Simulation summary

At the r²SCAN level, the (Nᵢ + Nᵢ) complex in 4H-silicon carbide (4H polytype, charge -2, Cs symmetry, atom: the other of the defect's two N, with 1 C and 3 Si as neighbours) (remark: further local modes may be missing) shows a single-atom (Einstein) wavenumber (stiffest axis, with all other atoms held) of 922 cm-1, a single-atom (Einstein) wavenumber (middle axis, with all other atoms held) of 742 cm-1 and a single-atom (Einstein) wavenumber (softest axis, with all other atoms held) of 687 cm-1.